clean TiN(100), reaction [C4H7O]* + Mo(cht)(CO)3 → [C4H7O]Mo(cht)(CO)2* + CO (Mo(cht)(CO)3 = tricarbonyl(cycloheptatriene)molybdenum) at a full inhibitor layer of butanal (bound by butanal → C4H7O* + ½ H2; 5.6 per nm²), 1.78 nm² cell, gas at 10 Pa
functional: transition-state theory on optB88-vdW//r2SCAN+rVV10
remark: not checked against measurements; a spectator ligand has slipped on or left its metal; with estimated vibrations
log10 of the reverse rate constant in s⁻¹ (250 °C): 8.4
log10 of the reaction probability per collision (250 °C): -29.4

bare (110) face of molybdenum, reaction C4H10N* → C4H9* + HN* at a full inhibitor layer of butylamine (bound by BuNH2 → C4H10N* + ½ H2; 5.9 per nm²), 1.54 nm² cell
functional: transition-state theory on optB88-vdW//r2SCAN+rVV10
remark: r2SCAN+rVV10 missed its lab check on layers' densities and losses; the products may lie far above their lowest places; with estimated vibrations
log10 of the reverse rate constant in s⁻¹ (250 °C): -0.4

amorphous HfO2 with 6.7 OH/nm², reaction O-H* + Hf(NMe2)4 → O-Hf(NMe2)3* + HNMe2 (Hf(NMe2)4 = tetrakis(dimethylamido)hafnium) at a full inhibitor layer of trichloro(propyl)silane (bound by Si(nPr)Cl3 + H* → SiC3H7Cl2* + HCl; 2.5 per nm²), 1.19 nm² cell, gas at 10 Pa
functional: transition-state theory on r2SCAN+rVV10
remark: not checked against measurements; a higher saddle may lie on the way; a surface atom is drawn up, over an unknown barrier; an unconfirmed saddle; one patch of a glass that a learned potential made; other bonds change too; with estimated vibrations
log10 of the reverse rate constant in s⁻¹ (250 °C): -1.9

bare (110) face of tungsten, reaction Hf(OtBu)4 → C16H35HfO4* + H* (by C-H scission; Hf(OtBu)4 = tetrakis(tert-butoxo)hafnium) at a full inhibitor layer of 3-hexyne (bound by hexyne → C6H9* + ½ H2; 3.4 per nm²), less one molecule per cell,, 1.48 nm² cell, gas at 10 Pa
functional: transition-state theory on rev-vdW-DF2//r2SCAN+rVV10
remark: not checked against measurements; an unconfirmed saddle; with estimated vibrations
log10 of the reverse rate constant in s⁻¹ (250 °C): 3.9
log10 of the reaction probability per collision (250 °C): -12.4

amorphous Si3N4 with 4.3 NH2 and 4.3 NH per nm², reaction N-H* + MoCl5 → N-MoCl4* + HCl at a full inhibitor layer of acetic acid (bound by AcOH + NH2* → C2H3O2* + NH3; 4.3 per nm²), less one molecule per cell,, 1.16 nm² cell, gas at 10 Pa
functional: transition-state theory on HSE06-D3(BJ)//r2SCAN+rVV10
remark: not checked against measurements; a higher saddle may lie on the way; from a constrained structure, not a true saddle; its edge-sharing tetrahedra may be unusually reactive; one patch of a glass that a learned potential made; the by-product is still bonded; the slab has a lower form; with estimated vibrations
log10 of the reverse rate constant in s⁻¹ (400 °C): 9.5

amorphous Al2O3 with 7.2 OH per nm², reaction O-H* + SiCl4 → O-SiCl3* + HCl, 1.11 nm² cell, gas at 10 Pa
functional: transition-state theory on rev-vdW-DF2//r2SCAN+rVV10
remark: this method missed its lab check on sticking probabilities; a higher saddle may lie on the way; one patch of a glass that a learned potential made; other bonds change too; the slab has a lower form
log10 of the reverse rate constant in s⁻¹ (250 °C): 2.9
log10 of the reaction probability per collision (250 °C): -0.7

bare (111) face of copper, reaction Hf(NMe2)4 → C8H23HfN4* + H* (by C-H scission; Hf(NMe2)4 = tetrakis(dimethylamido)hafnium) at a full inhibitor layer of acetic acid (bound by AcOH → C2H3O2* + ½ H2; 6.7 per nm²), less one molecule per cell,, 1.48 nm² cell, gas at 10 Pa
functional: transition-state theory on optB88-vdW//r2SCAN+rVV10
remark: not checked against measurements; a product has no bond to the surface, and might desorb; with estimated vibrations
log10 of the reverse rate constant in s⁻¹ (250 °C): 11.0

bare Ru(0001), reaction PC4H11O3* + PC4H10O3* → P2C8H19O5* + H2O* at a full inhibitor layer of butylphosphonic acid (bound by BuPO3H2 → PC4H10O3* + ½ H2; 5.7 per nm²), 1.57 nm² cell
functional: transition-state theory on optB88-vdW//r2SCAN+rVV10
remark: r2SCAN+rVV10 missed its lab check on layers' densities and losses; a lower path may exist; other bonds change too; the products may lie far above their lowest places
log10 of the reverse rate constant in s⁻¹ (250 °C): 8.5

clean (001) surface of C54-TiSi2, reaction MoO2Cl2 → MoOCl2* + O* at a full inhibitor layer of pyridine (bound by pyridine → C5H4N* + H*; 3.8 per nm²), 1.57 nm² cell, gas at 10 Pa
functional: transition-state theory on rev-vdW-DF2//r2SCAN+rVV10
remark: not checked against measurements; a lower path may exist; from a constrained structure, not a true saddle; the rate leaves out the wait in a deeper state, so may be far too fast; the slab has a lower form; the top may be a constrained point on the way into the layer; with estimated vibrations
log10 of the reverse rate constant in s⁻¹ (400 °C): 5.3